| Formula | Case | Method | Remark | Band position (harmonic approximation) [cm^-1] |
|---|---|---|---|---|
| α-cristobalite SiO2(101) with 4.9 single silanols per nm² | band of the rock of CH3 bonded to C (the 3rd highest in wavenumber of 5 such; one mode per cell) at the reacting site after the step O-HfCl3* + tBuOH → O-HfCl2(OtBu)* + HCl (earlier: HfCl4 binds at O-H and loses Cl as HCl), 1.6 nm² cell | rev-vdW-DF2 | such values missed their lab check in r2SCAN+rVV10; the product may have lower forms | 932 |